CuZnTeI (R3m, no. 160) / r2SCAN with spin-orbit coupling / r²SCAN conduction-band-edge Rashba constant: 0.20 eV Å / proportion of conduction band edge spin polarization along one axis, r2SCAN meta-GGA: 50 % / valley splitting at the valence band maximum (r2SCAN): 0.000 meV
Y<sub>3</sub>NiGa<sub>5</sub> (P-62m, no. 189) / phonons alone in r2SCAN, at 300 K / mean free path of conduction electrons at 300 K with the r2SCAN meta-GGA: 9.2 nm
Cs<sub>2</sub>Nb<sub>3</sub>TcO<sub>12</sub> (R3m, no. 160) / at 0 K, r2SCAN / largest clamped electro-optic coefficient: 41.04 pm/V / maximum clamped electro-optic figure of merit n³r: 458.3 pm/V / maximum clamped n³r/ε (ε along the applied field): 10.19 pm/V
TaVAl<sub>6</sub> (P4/mmm, no. 123) / r2SCAN / density: 5.43 g/cc / energy relative to competing phases: 5 meV per atom / E<sub>coh</sub>: 4.62 eV/atom / N(E<sub>F</sub>): 0.15 per eV per atom
SrAuP (P6<sub>3</sub>/mmc, no. 194) / HSE06 with spin-orbit coupling / energy gap E<sub>g</sub> from HSE06 with spin-orbit interaction: 0.00 eV / E<sub>inv</sub> (HSE06, negative for inverted bands): -0.26 eV / topological energy gap from the HSE06 hybrid functional: 0.00 eV
K<sub>3</sub>AgTe<sub>2</sub> (Ibam, no. 72) / r2SCAN+rVV10 / density: 3.18 g/cc / E<sub>coh</sub>: 2.71 eV/atom
La<sub>2</sub>AlO<sub>3</sub>N (I4mm, no. 107) / r2SCAN / E<sub>f</sub>: -3.05 eV/atom
TaW<sub>4</sub>SiB<sub>2</sub> (I4/mcm, no. 140) / r2SCAN / photon-energy span of the hyperbolic band: 0.00 eV / C*: 5 / lightness L*: 76 / a*: 3 / CIELAB b*: 4 / minimum plasma energy over polarizations: 5.07 eV